cobalt metal in P6_3/mmc, loosely packed step along the [1-100] direction on the (0001) facet, unreconstructed, one layer high
functional: LDA on rescaled PBEsol geometries
remark: not checked against measurements; fitted to a few narrow terraces
step-step repulsion coefficient A (in an energy per length of A/w² for terraces of width w): 68 meV Å

molybdenum in Im-3m, step running along the [-111] direction on the (211) facet, unreconstructed, one layer high
functional: LDA on rescaled PBEsol geometries
remark: not checked against measurements; not resolved from the numerical error
step-step repulsion coefficient A (in an energy per length of A/w² for terraces of width w): -295 meV Å